DFT results

When a substrate-free ZrO2 film 8 cation layers thick, cut parallel to the (100) plane of the tetragonal P42/nmc crystal (indexed on a 3.6 × 3.6 × 5.2 Å cell, with 4 H2O taken up on each face per 37 Å² cell) is calculated with r²SCAN+rVV10 (remark: not checked against measurements), the CN_eff (cation layer 1 from the surface, two-face average) is 6.0, the CN_eff (cation layer 2 from the surface, two-face average) is 6.95, the CN_eff (cation layer 3 from the surface, two-face average) is 6.7 and the CN_eff (cation layer 4 from the surface, two-face average) is 6.7.